DFT results

Q: What does DFT-LDA give for the (110) surface of Pb4SnSSe4 (I4/m) (13.5 Å film)?
A: The calculated lowest direct bandgap is 0.781 eV.

Task: estimate the r²SCAN result for MgCd$_2$Te$_2$Se (P1).
Answer: ΔH$_f$ -0.80 eV atom⁻¹